Computed values

hexagonal ordered W₀.₇₅Mo₀.₂₅Se₂ in P6̄m2 ((0001) plane strained biaxially by +0.5%) was studied in GFN1-xTB (tight binding), where its electron band mass equals 1.04 mₑ.
3R-MoSSe in R3m was studied in PBE, where its electron band mass equals 0.57 mₑ.
Within LDA, anatase HfO₂ ((001) plane strained biaxially by +1%) is found to have an electron band mass of 0.57 mₑ.
Within r2SCAN, ScYO3 in R3c (-0.75% uniaxial strain along [0001]) is found to have an electron band mass of 1.18 mₑ.